- Cu12 Nb1 Ti2 [I4/m], under 10 GPa: DFT (r2SCAN) computed bandgap 0.0 eV
- Pt1 U1 [Cmcm]: TM computed bandgap 0.0 eV [expt.: Pt1 U1 (phase not stated): band gap = 0 eV (a metal, no gap)]
- B2 Ce3 N3 Ni2 [I4/mmm], (001)-plane biaxial strain: -1%: hybrid DFT (HSE06) computed bandgap 0.0 eV
- As4 Cd5 Cs2 P2 Zn3 [Fmm2]: WC computed bandgap 0.2 eV
- Ca4 Hf3 O12 Ru1 [P4/mmm]: DFT (r2SCAN) computed bandgap 0.0 eV
- Ge1 Mg2 Se4 [Fd3̄m]: TASK (remark: doubtful: so small a gap may close between the k-points) computed bandgap 0.1 eV [expt.: Ge1 Mg2 Se4 (orthorhombic, Pnma): band gap = 2.02 eV (single crystal)]
- C3 Se8 [P1̄]: HSE06+D3 computed bandgap 1.9 eV
- L21 AuAgZn₂: MS2 computed bandgap 0.0 eV